Computed values

compound & symmetry & method & net spin moment [μB/atom] \\
\hline
CsBa2Cl5 & I4/mcm & r2SCAN+rVV10 & 0.0 \\